Simulation summary

Task: estimate the GGA-PBEsol result for TaTi2 (Cmmm).
Answer: DOS within ~0.2 eV of EF 1.959 states/eV per atom, Drude plasma energy ħω_p averaged over directions 5.713 eV and product of resistivity and electron mean free path, averaged over directions 5.101 10⁻¹⁶ Ω m²

Q: What does SCAN give for gamma-TiCu (+3% [100]/[001] shear strain)?
A: The DOS within ~0.2 eV of EF is 0.574 states/eV per atom and the average band velocity magnitude at EF is 3.847 10⁵ m/s.